1. transformation of SiF$_{3}$(Si(GeH$_{3}$)(SiH$_{3}$)$_{2}$) into SiF$_{4}$ and SiH(GeH$_{3}$)(SiH$_{3}$)$_{2}$ by reaction with HF under aqueous conditions, un-ionized molecules at 1 M in pure water, without explicit solvation: LC-ωPBE-D3(BJ)/SMD//B3LYP-D4 (remark: checked against only a few measurements; the continuum hydrates HF too weakly) Δ$_{r}$G(25 °C) -99.7 kJ mol⁻¹
2. In-Ga-O in the amorphous phase (In:Ga at. ratio 1:1), O atom (bonded to 1 In and 2 Ga; 2.25 Å from the defect) at interstitial H (charge -1; as a hydroxyl; nearest metals Ga at 2.6 Å, In at 2.6 Å, In at 2.6 Å, Ga at 3.1 Å and In at 3.2 Å): HSE06 on r2SCAN geometries (remark: such values missed their lab check; a learned potential made the glass; it may ionize in a larger cell; metals trap two of the electrons, and in HSE06 such forms are almost never as stable as charge +1; includes a lasting rearrangement of the glass) oxygen-17 quadrupolar coupling C_Q 5.60 MHz
3. rock-salt lead selenide (space group Fm-3m, #225), Ru-for-Pb substitution ($\mathrm{Ru_{Pb}}$): HSE06 minimum Ru–Se interatomic distance in charge state +1 2.54 Å, Ru off-site displacement, q = +1 0.05 Å, minimum Ru–Se interatomic distance in charge state 0 2.54 Å, Ru off-site displacement, q = 0 0.05 Å
4. SiO$_{2}$/4H-SiC (polar faces, model 3), C atom (bonded to 1 P at 1.92 Å and 3 Si at 1.92 to 1.95 Å; bonded to the added P; 1.2 Å into the 4H-SiC from the interface at the Si face (0001) of 4H-SiC) at a Si dangling bond (backed by three C) with P in place of the Si (charge 0; 0.5 Å into the 4H-SiC from the interface at the Si face (0001) of 4H-SiC) in a stack: HSE06 ΔSCF (remark: atoms' shifts narrowly missed their lab check; one small model of the interface) XPS binding-energy shift of C 1s from the same atom's defect-free value 0.31 eV